Computed values

Ag14GaSn (Amm2, no. 38) | r2SCAN meta-GGA | enthalpy of formation: 0.02 eV per atom
Na2LiPaSe4 (P2/m) | r2SCAN+rVV10 | enthalpy of formation: -1.50 eV per atom
6H-RbMgCl3 (P63/mmc) | r2SCAN+rVV10 | enthalpy of formation: -2.31 eV per atom
La10RuAl3 (P63/mmc, no. 194) | r2SCAN meta-GGA | enthalpy of formation: -0.24 eV per atom
Ba2Pd2Ga (Immm, no. 71) | r2SCAN meta-GGA | enthalpy of formation: -0.61 eV per atom
Mg5ZrRh6 (Cmmm) | r2SCAN meta-GGA | enthalpy of formation: -0.64 eV per atom
MgNi3In2 (P6/mmm, no. 191) | r2SCAN meta-GGA | enthalpy of formation: -0.16 eV per atom
Ta2NbTe2Se4 (P3m1, no. 156) | r2SCAN+rVV10 | enthalpy of formation: -0.77 eV per atom